Relaxed structures from a DFT study of RuH2(PF3)4 adsorbed on Ru(0001) precovered with 1.9 PF3 per nm²

They can include metastable forms and reference structures, such as a clean host or a free molecule. Learned potentials proposed many of the starting structures, and made any amorphous part.

A slab (F21H2P7Ru101), relaxed in rev-vdW-DF2 with the first 50 atoms held:
131
Lattice="13.5531 0 0 -6.7765 11.7373 0 0 0 27.5" pbc="T T F"
Ru 0 1.565 6
Ru 2.711 1.565 6
Ru 5.421 1.565 6
Ru 8.132 1.565 6
Ru 10.842 1.565 6
Ru -1.355 3.912 6
Ru 1.355 3.912 6
Ru 4.066 3.912 6
Ru 6.777 3.912 6
Ru 9.487 3.912 6
Ru -2.711 6.26 6
Ru 0 6.26 6
Ru 2.711 6.26 6
Ru 5.421 6.26 6
Ru 8.132 6.26 6
Ru -4.066 8.607 6
Ru -1.355 8.607 6
Ru 1.355 8.607 6
Ru 4.066 8.607 6
Ru 6.776 8.607 6
Ru -5.421 10.955 6
Ru -2.711 10.955 6
Ru 0 10.955 6
Ru 2.711 10.955 6
Ru 5.421 10.955 6
Ru 1.355 0.782 8.138
Ru 4.066 0.782 8.138
Ru 6.777 0.782 8.138
Ru 9.487 0.782 8.138
Ru 12.198 0.782 8.138
Ru 0 3.13 8.138
Ru 2.711 3.13 8.138
Ru 5.421 3.13 8.138
Ru 8.132 3.13 8.138
Ru 10.843 3.13 8.138
Ru -1.355 5.477 8.138
Ru 1.355 5.477 8.138
Ru 4.066 5.477 8.138
Ru 6.777 5.477 8.138
Ru 9.487 5.477 8.138
Ru -2.711 7.825 8.138
Ru 0 7.825 8.138
Ru 2.711 7.825 8.138
Ru 5.421 7.825 8.138
Ru 8.132 7.825 8.138
Ru -4.066 10.172 8.138
Ru -1.355 10.172 8.138
Ru 1.355 10.172 8.138
Ru 4.066 10.172 8.138
Ru 6.777 10.172 8.138
Ru -0.002 1.568 10.28
Ru 2.716 1.557 10.266
Ru 5.416 1.564 10.262
Ru 8.129 1.562 10.273
Ru 10.847 1.57 10.274
Ru -1.354 3.909 10.281
Ru 1.354 3.918 10.282
Ru 4.061 3.918 10.26
Ru 6.767 3.919 10.269
Ru 9.497 3.916 10.268
Ru -2.704 6.267 10.278
Ru 0.005 6.265 10.265
Ru 2.702 6.266 10.275
Ru 5.418 6.255 10.273
Ru 8.13 6.258 10.282
Ru -4.061 8.598 10.268
Ru -1.366 8.617 10.261
Ru 1.363 8.608 10.258
Ru 4.062 8.609 10.282
Ru 6.786 8.612 10.269
Ru -0.007 10.947 10.278
Ru -5.436 10.958 10.257
Ru -2.704 10.962 10.269
Ru 2.718 10.964 10.278
Ru 5.421 10.952 10.278
Ru 1.377 0.803 12.325
Ru 4.067 0.78 12.324
Ru 6.785 0.757 12.326
Ru 9.461 0.779 12.337
Ru 0.03 3.145 12.347
Ru 2.677 3.135 12.327
Ru 8.128 3.139 12.335
Ru -1.348 5.491 12.342
Ru 1.355 5.455 12.33
Ru 4.046 5.504 12.333
Ru 6.762 5.506 12.332
Ru -2.729 7.816 12.334
Ru 2.748 7.825 12.332
Ru 5.419 7.809 12.326
Ru 8.14 7.812 12.329
Ru 4.029 10.142 12.334
Ru 6.789 10.122 12.329
Ru -1.349 10.198 12.328
Ru 1.37 10.201 12.325
Ru 5.38 3.13 12.445
Ru 10.812 3.148 12.382
Ru 9.504 5.491 12.368
Ru 0.014 7.849 12.445
Ru -4.059 10.178 12.449
Ru 12.209 0.71 12.543
H 12.181 2.321 13.37
H 7.829 3.411 14.073
P 5.005 3.003 14.615
P 0.247 8.158 14.619
P -3.953 10.494 14.628
P 5.465 11.616 14.587
Ru 9.442 3.9 14.651
F -1.251 5.55 14.953
F 6.309 10.299 14.958
F 3.521 2.969 15.185
F 0.94 9.484 15.166
F 2.16 0.056 15.264
F 7.233 6.333 15.271
F -2.55 10.634 15.349
F 4.135 11.165 15.323
F 5.549 1.758 15.432
P -2.153 4.364 15.543
F 1.102 7.14 15.478
F 8.457 0.891 15.569
F 5.542 4.122 15.6
F -1.018 8.213 15.564
F -4.589 9.457 15.629
F -0.992 3.321 15.709
F 12.821 0.753 15.759
P 8.543 5.584 15.761
F 9.449 6.854 15.992
P 9.005 2.277 16.097
F 10.145 1.728 17.043
F -2.147 4.875 17.038
F 7.91 2.509 17.205
F 8.095 5.386 17.259

A slab (F21H2P7Ru101), relaxed in rev-vdW-DF2 with the first 50 atoms held:
131
Lattice="13.5531 0 0 -6.7765 11.7373 0 0 0 27.5" pbc="T T F"
Ru 0 1.565 6
Ru 2.711 1.565 6
Ru 5.421 1.565 6
Ru 8.132 1.565 6
Ru 10.842 1.565 6
Ru -1.355 3.912 6
Ru 1.355 3.912 6
Ru 4.066 3.912 6
Ru 6.777 3.912 6
Ru 9.487 3.912 6
Ru -2.711 6.26 6
Ru 0 6.26 6
Ru 2.711 6.26 6
Ru 5.421 6.26 6
Ru 8.132 6.26 6
Ru -4.066 8.607 6
Ru -1.355 8.607 6
Ru 1.355 8.607 6
Ru 4.066 8.607 6
Ru 6.776 8.607 6
Ru -5.421 10.955 6
Ru -2.711 10.955 6
Ru 0 10.955 6
Ru 2.711 10.955 6
Ru 5.421 10.955 6
Ru 1.355 0.782 8.138
Ru 4.066 0.782 8.138
Ru 6.777 0.782 8.138
Ru 9.487 0.782 8.138
Ru 12.198 0.782 8.138
Ru 0 3.13 8.138
Ru 2.711 3.13 8.138
Ru 5.421 3.13 8.138
Ru 8.132 3.13 8.138
Ru 10.843 3.13 8.138
Ru -1.355 5.477 8.138
Ru 1.355 5.477 8.138
Ru 4.066 5.477 8.138
Ru 6.777 5.477 8.138
Ru 9.487 5.477 8.138
Ru -2.711 7.825 8.138
Ru 0 7.825 8.138
Ru 2.711 7.825 8.138
Ru 5.421 7.825 8.138
Ru 8.132 7.825 8.138
Ru -4.066 10.172 8.138
Ru -1.355 10.172 8.138
Ru 1.355 10.172 8.138
Ru 4.066 10.172 8.138
Ru 6.777 10.172 8.138
Ru 0.001 1.558 10.277
Ru 2.708 1.565 10.285
Ru 5.422 1.568 10.283
Ru 8.126 1.556 10.272
Ru 10.838 1.568 10.295
Ru -1.357 3.908 10.261
Ru 1.349 3.921 10.268
Ru 4.069 3.91 10.278
Ru 6.771 3.915 10.274
Ru 9.492 3.92 10.271
Ru -2.718 6.26 10.261
Ru 0.002 6.265 10.269
Ru 2.707 6.257 10.285
Ru 5.421 6.261 10.283
Ru 8.132 6.258 10.291
Ru -4.075 8.613 10.275
Ru -1.348 8.603 10.263
Ru 1.345 8.601 10.268
Ru 4.064 8.615 10.263
Ru 6.777 8.599 10.261
Ru -5.417 10.959 10.263
Ru -2.712 10.953 10.288
Ru -0.006 10.966 10.263
Ru 2.717 10.954 10.27
Ru 5.416 10.956 10.269
Ru 1.369 0.799 12.337
Ru 4.064 0.787 12.344
Ru 6.763 0.799 12.34
Ru 9.495 0.802 12.336
Ru 12.185 0.797 12.339
Ru 0.01 3.104 12.333
Ru 2.709 3.133 12.339
Ru 5.42 3.131 12.339
Ru 8.137 3.131 12.338
Ru 10.835 3.109 12.335
Ru 1.374 5.476 12.337
Ru 4.064 5.478 12.339
Ru 6.777 5.469 12.344
Ru 9.465 5.483 12.337
Ru -2.723 7.844 12.331
Ru -0.002 7.824 12.335
Ru 2.725 7.809 12.333
Ru 5.408 7.81 12.332
Ru 8.138 7.805 12.338
Ru -4.041 10.17 12.336
Ru -1.376 10.17 12.334
Ru 4.067 10.176 12.334
Ru -1.357 5.475 12.452
Ru 1.355 10.17 12.453
Ru 6.78 10.168 12.455
P -1.336 5.477 14.651
P 1.403 10.102 14.652
P 6.779 10.153 14.654
F -0.653 4.287 15.445
F -0.628 6.659 15.436
F 2.076 8.869 15.389
F 7.66 9.101 15.448
F 5.426 9.9 15.444
F -2.697 5.494 15.463
F 3.857 5.881 15.499
F 0.056 10.11 15.484
F 2.145 11.239 15.47
F -6.316 11.437 15.464
F 6.492 1.441 15.596
F 2.378 3.298 15.642
F 7.796 3.434 15.743
F 6.222 6.111 15.736
F 3.565 1.233 15.85
P 6.771 2.611 16.622
P 4.982 5.605 16.576
P 3.319 2.556 16.667
F 4.766 6.904 17.437
F 7.82 1.857 17.52
F 2.208 2.016 17.629
Ru 5.024 3.615 17.653
H 3.753 4.174 18.541
H 4.89 2.25 18.568
P 6.075 4.28 19.504
F 7.531 3.78 19.822
F 6.282 5.811 19.798
F 5.4 3.881 20.86

A slab (F21H2P7Ru101), relaxed in rev-vdW-DF2 with the first 50 atoms held:
131
Lattice="13.5531 0 0 -6.7765 11.7373 0 0 0 27.5" pbc="T T F"
Ru 0 1.565 6
Ru 2.711 1.565 6
Ru 5.421 1.565 6
Ru 8.132 1.565 6
Ru 10.842 1.565 6
Ru -1.355 3.912 6
Ru 1.355 3.912 6
Ru 4.066 3.912 6
Ru 6.777 3.912 6
Ru 9.487 3.912 6
Ru -2.711 6.26 6
Ru 0 6.26 6
Ru 2.711 6.26 6
Ru 5.421 6.26 6
Ru 8.132 6.26 6
Ru -4.066 8.607 6
Ru -1.355 8.607 6
Ru 1.355 8.607 6
Ru 4.066 8.607 6
Ru 6.776 8.607 6
Ru -5.421 10.955 6
Ru -2.711 10.955 6
Ru 0 10.955 6
Ru 2.711 10.955 6
Ru 5.421 10.955 6
Ru 1.355 0.782 8.138
Ru 4.066 0.782 8.138
Ru 6.777 0.782 8.138
Ru 9.487 0.782 8.138
Ru 12.198 0.782 8.138
Ru 0 3.13 8.138
Ru 2.711 3.13 8.138
Ru 5.421 3.13 8.138
Ru 8.132 3.13 8.138
Ru 10.843 3.13 8.138
Ru -1.355 5.477 8.138
Ru 1.355 5.477 8.138
Ru 4.066 5.477 8.138
Ru 6.777 5.477 8.138
Ru 9.487 5.477 8.138
Ru -2.711 7.825 8.138
Ru 0 7.825 8.138
Ru 2.711 7.825 8.138
Ru 5.421 7.825 8.138
Ru 8.132 7.825 8.138
Ru -4.066 10.172 8.138
Ru -1.355 10.172 8.138
Ru 1.355 10.172 8.138
Ru 4.066 10.172 8.138
Ru 6.777 10.172 8.138
Ru 0.002 1.565 10.286
Ru 2.706 1.555 10.27
Ru 5.418 1.573 10.28
Ru 8.136 1.577 10.298
Ru 10.836 1.558 10.27
Ru -1.357 3.916 10.284
Ru 1.358 3.918 10.28
Ru 4.071 3.911 10.277
Ru 6.779 3.908 10.288
Ru 9.478 3.911 10.288
Ru -2.705 6.262 10.277
Ru 0.001 6.25 10.259
Ru 2.7 6.264 10.276
Ru 5.424 6.259 10.281
Ru 8.13 6.255 10.274
Ru -4.062 8.598 10.266
Ru -1.369 8.612 10.254
Ru 1.369 8.613 10.254
Ru 4.06 8.597 10.269
Ru 6.774 8.62 10.263
Ru 0 10.941 10.283
Ru -5.429 10.956 10.267
Ru -2.704 10.957 10.266
Ru 2.702 10.964 10.273
Ru 5.431 10.952 10.266
Ru 1.35 0.802 12.339
Ru 4.07 0.797 12.332
Ru 6.767 0.765 12.331
Ru 9.486 0.782 12.337
Ru 12.207 0.8 12.332
Ru 0.006 3.12 12.337
Ru 2.712 3.129 12.338
Ru 5.397 3.133 12.338
Ru 10.864 3.124 12.334
Ru -1.355 5.465 12.329
Ru 1.368 5.457 12.337
Ru 4.061 5.475 12.336
Ru 6.771 5.497 12.331
Ru 9.495 5.495 12.332
Ru -2.723 7.802 12.329
Ru 2.729 7.806 12.333
Ru 5.435 7.806 12.333
Ru 8.12 7.809 12.328
Ru -1.353 10.186 12.324
Ru 1.348 10.185 12.325
Ru 6.776 10.169 12.334
Ru 8.126 3.134 12.452
Ru 0.003 7.822 12.453
Ru -4.065 10.166 12.456
Ru 4.068 10.174 12.459
H 8.045 3.041 14.39
P 0.053 7.795 14.645
P -4.119 10.078 14.648
P 4.073 10.251 14.652
F 6.661 0.298 15.092
F 11.162 3.381 15.209
F 10.167 5.556 15.446
F 1.438 7.734 15.42
F -3.803 8.717 15.407
F -5.457 10.415 15.435
F 4.942 11.338 15.419
F 7.151 6.3 15.532
F -0.652 6.623 15.457
F -0.571 8.993 15.481
F 4.547 9 15.505
F 2.722 10.518 15.451
F -3.16 10.995 15.522
F 4.947 1.856 15.714
F 5.214 4.897 15.679
H 8.962 1.757 16.019
P 10.032 4.104 16.024
P 6.432 1.506 16.067
Ru 8.022 3.099 16.159
P 6.689 4.963 16.219
F 6.178 0.671 17.372
F 10.84 4.308 17.355
F 6.367 5.558 17.646
P 8.131 2.95 18.391
F 8.963 1.784 19.028
F 6.798 2.765 19.203
F 8.728 4.148 19.212
